Within r2SCAN, orthorhombic Sc₈MnAl₂ (No. 71) is found to have a magnetisation of 0.096 T and a spin polarisation at Fermi level of 48 %.
Within r2SCAN, trigonal YMgCo₂Ge₂ (No. 164) is found to have a magnetisation of 0.21 T and a spin polarisation at Fermi level of 1 %.
Within r2SCAN+U, RbMgUCl6 (P-31c) is found to have a magnetisation of 0.12 T.
monoclinic Ca₈CdTl₂ (No. 12) was studied in r2SCAN, where its magnetisation equals 0.006 T and its spin polarisation at Fermi level equals 24 %.
triclinic Na₁₇Ba₁₄CaN₆ (No. 2) was studied in r2SCAN, where its magnetisation equals 0.010 T and its spin polarisation at Fermi level equals 1 %.
Within r2SCAN+rVV10, triclinic Eu(H₂PO₄)₂·H₂O (No. 2) is found to have a magnetisation of 0.41 T.
orthorhombic Cs₂Mn₃S₄ (No. 21) was studied in r2SCAN+rVV10, where its magnetisation equals 0.25 T.
KCeMo2O8 (P-3m1) was studied in r2SCAN+U, where its magnetisation equals 0.049 T.